{"compound": "K2TaBiO6", "space_group": "Fm-3m, cubic", "method": "AM05", "remark": "doubtful", "directionally averaged hole effective mass (harmonic mean) [m_e]": 1.410}
{"compound": "WTaIrPt", "space_group": "Pmm2", "method": "MACE-MPA-0 (machine-learned potential)", "ΔH_f [eV per atom]": -0.43}
{"compound": "SiGe", "space_group": "R3m", "system": "+1% biaxial strain in the (11-20) plane, other dimensions held", "method": "HSE", "computed minimum direct band gap [eV]": 1.324}
{"compound": "WMo3S8", "space_group": "P-6m2", "method": "PBE+D3(BJ)", "ΔH_f [eV per atom]": -1.01}
{"compound": "CuCo2GaO4", "space_group": "C2/m, monoclinic", "system": "(100)-plane biaxial strain: +2.4%", "method": "PET-MAD-S 1.6 (machine-learned potential)", "atomic volume [Å³/atom]": 10.4}
{"compound": "Cd2AsCl", "space_group": "P3m1", "system": "+1% biaxial strain in the (0001) plane", "method": "B3LYP", "computed band gap [eV]": 0.00}
{"compound": "CdCoO2", "space_group": "P-4m2, tetragonal", "method": "GGA-PBEsol", "remark": "not the ground state", "mass per unit volume [g/cm^3]": 6.287, "avg. NN distance r_NN [Å]": 2.001, "a-axis lattice constant [Å]": 3.408, "lattice constant c [Å]": 4.625, "average distance from the Co site to its 4 nearest neighbors [Å]": 1.934}
{"compound": "HfSiC2", "space_group": "P63mc", "method": "GGA-PBEsol", "computed band gap [eV]": 0.96}
{"compound": "MgZnCd2O4", "space_group": "Cmc2_1, orthorhombic", "system": "(010)-plane biaxial strain: -1.2%", "method": "r²SCAN", "a-axis lattice constant [Å]": 6.698, "length of lattice vector b [Å]": 12.20, "lattice constant c [Å]": 5.420, "mass per unit volume [g/cm^3]": 5.678, "avg. NN distance r_NN [Å]": 2.019, "smallest first-neighbour distance of oxygen [Å]": 1.947}
{"compound": "TaPtSi", "space_group": "F-43m, cubic", "system": "constrained to the TaNiSi lattice", "method": "MACE-MPA-0 (machine-learned potential)", "remark": "without LO-TO splitting", "maximum zone-center phonon frequency (no LO-TO splitting) [1/cm]": 335}
{"compound": "ordered W0.5Mo0.5O3", "space_group": "P4mm, tetragonal", "method": "HSE", "remark": "doubtful: it includes the strain energy of another functional's geometry", "total energy with respect to the P4/nmm configuration with 100% unlike-atom pairs [meV atom⁻¹]": -2.257}
{"compound": "ordered Hf0.5Zr0.5N", "space_group": "P-6m2, hexagonal", "method": "GGA-PBE", "remark": "doubtful", "average Fermi velocity [10⁵ m/s]": 4.610}